At the transition-state theory on r2SCAN+rVV10 level, the reaction Ru(tmm)(CO)3 → Ru(tmm)(CO)2* + CO (Ru(tmm)(CO)3 = tricarbonyl(trimethylenemethane)ruthenium) at a full inhibitor layer of (dimethylamino)trimethylsilane (bound by SiMe3(NMe2) + H* → SiC3H9* + C2H7N; 3.1 per nm²) on monoclinic HfO2(-111) hydroxylated to 2.3 OH/nm² at terminal sites and 2.3 OH/nm² at bridging sites (1.31 nm² cell, gas at 10 Pa) (remark: not checked against measurements; from a constrained structure, not a true saddle; with estimated vibrations) shows an activation energy of the reaction from the adsorbed state, from the local Arrhenius slope at 250 °C of 4.82 eV, a log10 of the frequency factor for reaction of the adsorbed molecule in s⁻¹ at 250 °C of 12.8, a log10[k(250 °C)/s⁻¹] for the adsorbed precursor state reacting of -33.7 and a log10 of the reactive sticking probability at 250 °C of -48.1.
According to transition-state theory on rev-vdW-DF2//r2SCAN+rVV10, the reaction [C4H9S]* + Hf(MeCp)2Me2 → Me* + [C4H9S]Hf(MeCp)2Me (Hf(MeCp)2Me2 = dimethylbis(methylcyclopentadienyl)hafnium) at a full inhibitor layer of butanethiol (bound by BuSH → C4H9S* + ½ H2; 6.1 per nm²) on bare (110) face of tungsten (1.48 nm² cell, gas at 10 Pa) (remark: not checked against measurements; a structure isn't fully relaxed; an inhibitor lifts off the surface, over an unknown barrier; from a constrained structure, not a true saddle; with estimated vibrations) has an activation energy of the reaction from the adsorbed state, from the local Arrhenius slope at 250 °C of 4.82 eV, a log10[k(250 °C)/s⁻¹] for the adsorbed precursor state reacting of -35.2 and a log10 of the reactive sticking probability at 250 °C of -50.4.
At the transition-state theory on r2SCAN+rVV10 level, the reaction O-H* + Cu(hfac)2 → O-Cu(hfac)* + Hhfac (Cu(hfac)2 = bis(hexafluoroacetylacetonato)copper) on methylated a-SiO2 representing SiOCH, with surface densities of 2.8 nm⁻² for Si-CH3 and 1.4 nm⁻² for OH (2.90 nm² cell, gas at 10 Pa) (remark: this method missed its lab check on sticking probabilities; one patch of a glass that a learned potential made; the slab may have a lower form) shows an activation energy of the reaction from the adsorbed state, from the local Arrhenius slope at 250 °C of 1.29 eV, a log10 of the frequency factor for reaction of the adsorbed molecule in s⁻¹ at 250 °C of 12.7, a log10[k(250 °C)/s⁻¹] for the adsorbed precursor state reacting of 0.3 and a log10 of the reactive sticking probability at 250 °C of -7.3.
At the transition-state theory on optB88-vdW//r2SCAN+rVV10 level, the reaction MoF6 → MoF5* + F* on hydroxylated hexagonal La2O3(0001), with 10.0 OH per nm² (1.20 nm² cell, gas at 10 Pa) (remark: r2SCAN+rVV10 missed its lab check on sticking probabilities; includes a surface proton's move; other bonds change too; the slab has a lower form; the surface has many forms, and lower ones may exist) shows an activation energy of the reaction from the adsorbed state, from the local Arrhenius slope at 250 °C of 0.77 eV, a log10[k(250 °C)/s⁻¹] for the adsorbed precursor state reacting of 7.1 and a log10 of the site-normalized forward reaction rate in s⁻¹ at 250 °C, treating the reaction as irreversible of 4.2.
According to transition-state theory on r2SCAN+rVV10, the reaction [C4H9S]* + AlCl3 → Cl* + [C4H9S]AlCl2 at a full inhibitor layer of butanethiol (bound by BuSH → C4H9S* + ½ H2; 5.9 per nm²) on bare Mo(110) (1.54 nm² cell, gas at 10 Pa) (remark: not checked against measurements; from a constrained structure, not a true saddle; the products lie above the transition state; the top may be a constrained point on the way into the layer; with estimated vibrations) has an activation energy of the reaction from the adsorbed state, from the local Arrhenius slope at 250 °C of 2.29 eV, a log10 of the frequency factor for reaction of the adsorbed molecule in s⁻¹ at 250 °C of 12.6, a log10[k(250 °C)/s⁻¹] for the adsorbed precursor state reacting of -9.5 and a log10 of the reactive sticking probability at 250 °C of -21.6.
According to transition-state theory on optB88-vdW//r2SCAN+rVV10, the reaction [C8H17O3P]H* + MoO2Cl2 → [C8H17O3P]MoO2Cl* + HCl at a full inhibitor layer of octylphosphonic acid (bound by OctPO3H2 → OctPO3H2*; 4.5 per nm²), less one molecule per cell, on amorphous Al2O3 with 7.2 OH per nm² (1.11 nm² cell, gas at 10 Pa) (remark: not checked against measurements; from a constrained structure, not a true saddle; one patch of a glass that a learned potential made; the products lie above the transition state; the reference layer relaxed to a lower form; the slab has a lower form; with estimated vibrations) has an activation energy of the reaction from the adsorbed state, from the local Arrhenius slope at 400 °C of 0.51 eV, a log10[k(400 °C)/s⁻¹] for the adsorbed precursor state reacting of 9.4 and a log10 of the reactive sticking probability at 400 °C of -3.4.
According to transition-state theory on optB88-vdW//r2SCAN+rVV10, the reaction MoCl5 → MoCl4* + Cl* at a full inhibitor layer of bis(dimethylamino)dimethylsilane (bound by SiMe2(NMe2)2 → SiC4H12N* + C2H6N*; 1.3 per nm²) on bare TiSi2(001) in the C54 phase (1.57 nm² cell, gas at 10 Pa) (remark: not checked against measurements; from a constrained structure, not a true saddle; the inhibitors move aside, over an unknown barrier; the slab has a lower form; with estimated vibrations) has an activation energy of the reaction from the adsorbed state, from the local Arrhenius slope at 400 °C of 0.25 eV, a log10[k(400 °C)/s⁻¹] for the adsorbed precursor state reacting of 11.3 and a log10 of the site-normalized forward reaction rate in s⁻¹ at 400 °C, treating the reaction as irreversible of 4.1.
At the transition-state theory on optB88-vdW//r2SCAN+rVV10 level, the reaction MoCl5 → MoCl4* + Cl* at a full inhibitor layer of CF3C2H4SH (bound by CF3C2H4SH → C3H4SF3* + ½ H2; 5.6 per nm²), less one molecule per cell, on bare TiN(100) (1.78 nm² cell, gas at 10 Pa) (remark: not checked against measurements; its electronic state is in doubt; with estimated vibrations) shows an activation energy of the reaction from the adsorbed state, from the local Arrhenius slope at 400 °C of 1.38 eV, a log10[k(400 °C)/s⁻¹] for the adsorbed precursor state reacting of 0.4 and a log10 of the site-normalized forward reaction rate in s⁻¹ at 400 °C, treating the reaction as irreversible of -8.7.
According to transition-state theory on HSE06-D3(BJ)//r2SCAN+rVV10, the reaction Hf(NMe2)4 → Hf(NMe2)3* + NMe2* (Hf(NMe2)4 = tetrakis(dimethylamido)hafnium) at a full inhibitor layer of (dimethylamino)trimethylsilane (bound by SiMe3(NMe2) + H* → SiC3H9* + C2H7N; 2.8 per nm²) on hydroxylated wurtzite ZnO(0001), with 5.6 bridging OH per nm² (1.44 nm² cell, gas at 10 Pa) (remark: not checked against measurements; an unconfirmed saddle; the polar slab has an unscreened field; with estimated vibrations) has an activation energy of the reaction from the adsorbed state, from the local Arrhenius slope at 250 °C of 2.42 eV, a log10[k(250 °C)/s⁻¹] for the adsorbed precursor state reacting of -15.6 and a log10 of the site-normalized forward reaction rate in s⁻¹ at 250 °C, treating the reaction as irreversible of -25.8.
At the transition-state theory on r2SCAN+rVV10 level, the reaction [C2H2N3]* + Ru(tmm)(CO)3 → [C2H2N3]Ru(tmm)(CO)2* + CO (Ru(tmm)(CO)3 = tricarbonyl(trimethylenemethane)ruthenium) at a full inhibitor layer of 1,2,4-triazole (bound by triazole → C2H2N3* + ½ H2; 5.4 per nm²), less one molecule per cell, on bare (111) face of copper (1.48 nm² cell, gas at 10 Pa) (remark: not checked against measurements; a spectator ligand has slipped on or left its metal; an unconfirmed saddle; its electronic state is in doubt; the top may be a constrained point on the way into the layer; with estimated vibrations) shows an activation energy of the reaction from the adsorbed state, from the local Arrhenius slope at 250 °C of 1.54 eV, a log10 of the frequency factor for reaction of the adsorbed molecule in s⁻¹ at 250 °C of 12.6, a log10[k(250 °C)/s⁻¹] for the adsorbed precursor state reacting of -2.2, a log10 of the backward rate constant (s⁻¹) at 250 °C of 5.9 and a log10 of the reactive sticking probability at 250 °C of -15.0.
At the transition-state theory on optB88-vdW//r2SCAN+rVV10 level, the reaction RuEt(CO)2* + H2 → RuH(CO)2* + C2H6 on wurtzite CoO(0001) with 5.7 bridging OH per nm² (a model of cobalt's native oxide), carrying the product of O-H* + RuCpEt(CO)2 → O-RuEt(CO)2* + CpH (1.40 nm² cell, gas at 10 Pa) (remark: not checked against measurements; a higher saddle may lie on the way; this method nearly closes the oxide's gap) shows an activation energy of the reaction from the adsorbed state, from the local Arrhenius slope at 250 °C of 0.97 eV, a log10[k(250 °C)/s⁻¹] for the adsorbed precursor state reacting of 1.2, a log10 of the backward rate constant (s⁻¹) at 250 °C of -4.3 and a log10 of the reactive sticking probability at 250 °C of -11.9.
According to transition-state theory on r2SCAN+rVV10, the reaction HfCl4 → HfCl3* + Cl* at a full inhibitor layer of 3-hexyne (bound by hexyne → C6H9* + ½ H2; 3.2 per nm²) on bare TaN(100), cubic phase, distorted (1.54 nm² cell, gas at 10 Pa) (remark: not checked against measurements; from a constrained structure, not a true saddle; the ideal slab's distortion is peculiar to this cell; the inhibitors move aside, over an unknown barrier; with estimated vibrations) has an activation energy of the reaction from the adsorbed state, from the local Arrhenius slope at 250 °C of 1.39 eV, a log10 of the frequency factor for reaction of the adsorbed molecule in s⁻¹ at 250 °C of 11.6, a log10[k(250 °C)/s⁻¹] for the adsorbed precursor state reacting of -1.8, a log10 of the backward rate constant (s⁻¹) at 250 °C of 7.5 and a log10 of the site-normalized forward reaction rate in s⁻¹ at 250 °C, treating the reaction as irreversible of -10.4.